Calculated properties

gaseous TeO2F2⁺, doublet, cation of: difluorodioxotellurium / ωB97X-D3(BJ) / maximum Hirshfeld net spin (α − β) at any one oxygen centre 0.94 / Hirshfeld atomic spin population of each F 0.00